Calculated properties

Within HSE06, Co2FeF6 (space group C2/m) is found to have a calculated direct band gap of 3.62 eV.
Within r²SCAN+rVV10, Cs2NiP2 (space group Cmcm) is found to have a calculated direct band gap of 0.81 eV.
Within HSE06, Cs<sub>3</sub>WCl<sub>7</sub> (space group P4/mbm, no. 127) is found to have a calculated direct band gap of 1.40 eV.
KSm(SO<sub>4</sub>)<sub>2</sub> (space group P-1, no. 2) was studied in HSE06 (remark: 4f levels left out), where its calculated direct band gap equals 7.51 eV.
ScCrBr<sub>6</sub> (space group P-31c, no. 163) was studied in HSE06, where its calculated direct band gap equals 3.30 eV.
In<sub>2</sub>AlN<sub>3</sub> (space group Cmc2<sub>1</sub>, no. 36) was studied in r2SCAN, where its calculated direct band gap equals 1.36 eV.
Within HSE06, C<sub>2</sub>H<sub>8</sub>FN<sub>4</sub>O<sub>4</sub>P (space group Cc, no. 9) is found to have a calculated direct band gap of 6.63 eV and a calculated E<sub>g</sub>^SOC of 6.63 eV.
Within HSE06, BaNbO<sub>3</sub> (space group P6<sub>3</sub>/mmc, no. 194) is found to have a calculated direct band gap of 0.86 eV, a calculated E<sub>g</sub>^SOC of 0.83 eV and a calculated lowest direct bandgap including spin-orbit interaction of 0.83 eV.